Calculated properties

- RbNaCN2 (P2/c): r2SCAN meta-GGA distance between the nearest carbon and nitrogen atoms 1.24 Å, distance between the nearest sodium and nitrogen atoms 2.44 Å, distance between the nearest rubidium and nitrogen atoms 2.95 Å
- Hg3Sb2At2 (P-1): r2SCAN+rVV10 distance between the nearest mercury and antimony atoms 2.70 Å, distance between the nearest mercury and astatine atoms 2.86 Å
- WMo3Te4Se4 (P3m1): r2SCAN+rVV10 distance between the nearest molybdenum and selenium atoms 2.55 Å, distance between the nearest molybdenum and tellurium atoms 2.70 Å, distance between the nearest tungsten and tellurium atoms 2.70 Å
- Ti4Au3Sn2 (C2/m): r2SCAN meta-GGA nearest-neighbour spacing d(Au–Au) 2.85 Å, distance between the nearest titanium and gold atoms 2.87 Å, distance between the nearest gold and tin atoms 2.90 Å
- NaLiMnO3 (sodium lithium manganese oxide) (C2/m): r2SCAN+U distance between the nearest manganese and oxygen atoms 1.91 Å, distance between the nearest lithium and oxygen atoms 2.03 Å, distance between the nearest sodium and oxygen atoms 2.26 Å
- La5ScSe6 (lanthanum scandium selenide) (C2/m): r2SCAN+rVV10 distance between the nearest scandium and selenium atoms 2.81 Å, distance between the nearest lanthanum and selenium atoms 3.00 Å
- C13H8CuN4O6 (P-1): r2SCAN+rVV10 distance between the nearest oxygen and hydrogen atoms 0.98 Å, distance between the nearest carbon and hydrogen atoms 1.08 Å, distance between the nearest carbon and oxygen atoms 1.22 Å, distance between the nearest carbon and nitrogen atoms 1.33 Å, distance between the nearest copper and nitrogen atoms 1.96 Å
- Cs2AuF (Pnma): r2SCAN+rVV10 distance between the nearest cesium and fluorine atoms 2.75 Å, distance between the nearest gold and fluorine atoms 3.57 Å